Formula  Symmetry  Case  Method  Vacuum work function [eV]
NiZrGeAs(100)  P4/nmm  5.6 Å film  HSE06  4.5
Co  -  (0001) film, about 15 Å thick  r2SCAN  4.6
Mg2Au2Ag(101)  P4/mbm  11.9 Å film  r2SCAN  3.8
La2Y4Sn3O2  I4/mmm  (101) surface, 9.1 Å film  PBEsol  2.6